Simulation summary

## Li2AcGaSe3S [Cm]
DFT (PBEsol) results
bulk modulus: 52 GPa

## Sr2Ca2As2S [I4/mmm]
PET-OMat-S (machine-learned potential) results
bulk modulus: 40 GPa

## MoAs2 [C2/m]
DFT (PBEsol) results
bulk modulus: 156 GPa

## Na2SnGeBr6 [R3]
MACE-MPA-0+D3(BJ) (machine-learned potential) results
bulk modulus: 24 GPa

## Sn2Si7C [R3m]
DFT (PBEsol) results
bulk modulus: 86 GPa

## Ag2LaYSe4 [P2/m]
DFT (PBEsol) results
bulk modulus: 65 GPa

## RaPtBr6 [R-3m]
hybrid DFT (HSE06) results
bulk modulus: 10 GPa

## Cd4GeS5 [I4/mmm]
DFT (PBEsol) results
remark: doubtful: differences from other cells or methods may come from unequal k-meshes, smearings or other settings
bulk modulus: 82 GPa